Simulation summary

Calculations on the (100) facet of CoCuAl₂ [Pmn2₁] (8.3 Å film) with PBEsol yield a surface energy per unit area of 1.57 J m⁻².
Calculations on the (112̄0) facet of Mg₃ZnSe₄ [R3̄m] (7.6 Å film) with PET-MAD-S 1.6 (machine-learned potential) yield a surface energy per unit area of 0.63 J m⁻².
Calculations on the (100) facet of SnGeO₄ [Cmmm] (6.5 Å film) with MACE-MPA-0 (machine-learned potential) yield a surface energy per unit area of 0.81 J m⁻².
With SevenNet-0 (machine-learned potential), we obtain for the (110) facet of chalcopyrite beryllium silicon nitride (7.2 Å film) a surface energy per unit area of 2.23 J m⁻².